First-principles data

cyclo-C(CH₃)CH₂CH₂CHCHCH adsorbed on Mo(110) by RPBE//rev-vdW-DF2 (remark: the same calculation in rev-vdW-DF2 missed its lab check on binding energies) => harmonic free energy of adsorption at 10 Pa (200 °C) 0.61 eV, harmonic free energy of adsorption at 10 Pa (300 °C) 0.91 eV, harmonic free energy of adsorption at 10 Pa (400 °C) 1.21 eV
Si(CH3)3(N(C(CH3)(NCH(CH3)2))(CH(CH3)2)) adsorbed on Co(0001) by r²SCAN+rVV10//rev-vdW-DF2 (remark: the same calculation in rev-vdW-DF2 missed its lab check on binding energies) => harmonic free energy of adsorption at 10 Pa (200 °C) 0.22 eV, harmonic free energy of adsorption at 10 Pa (300 °C) 0.51 eV, harmonic free energy of adsorption at 10 Pa (400 °C) 0.80 eV